First-principles data

[HSE12s] anti-ThCr2Si2-type La2BiO2, +3.38% shear deformation between [001] and [100]: density of states within about 0.2 eV of the Fermi level = 0.129 states/eV per atom, energy relative to the unstrained cell = 1.907 meV/atom, shear stress = 0.769 GPa
[rev-vdW-DF2] TiPt2S3Se3 [P3m1], (0001) in-plane biaxial strain of -4.5%, no out-of-plane cell relaxation: density of states within about 0.2 eV of the Fermi level = 0.158 states/eV per atom
[WC] Mn6N [P-31m]: density of states within about 0.2 eV of the Fermi level = 1.071 states/eV per atom
[r2SCAN-L] Ru2CuAl [P4/mmm], lattice fixed to that of Pt2CuAl: density of states within about 0.2 eV of the Fermi level = 1.114 states/eV per atom, mean Fermi velocity = 3.222 10⁵ m/s
[LDA] MgHfRhGa [F-43m]: density of states within about 0.2 eV of the Fermi level = 0.484 states/eV per atom, mean Fermi velocity = 4.613 10⁵ m/s
[rSCAN] Y2C [P63/mmc]: density of states within about 0.2 eV of the Fermi level = 0.776 states/eV per atom
[mBEEF] HfNbSi2C4 [P3m1], -0.75% biaxial strain in the (0001) plane: density of states within about 0.2 eV of the Fermi level = 0.357 states/eV per atom, energy relative to the unstrained cell = 1.721 meV/atom, mean in-plane stress, positive in tension = -2.790 GPa
[HSE06] hexagonal WC [P-6m2], +1.5% biaxial strain in the (11-20) plane: density of states within about 0.2 eV of the Fermi level = 0.084 states/eV per atom, energy relative to the unstrained cell = 13.89 meV/atom, mean in-plane stress, positive in tension = 14.21 GPa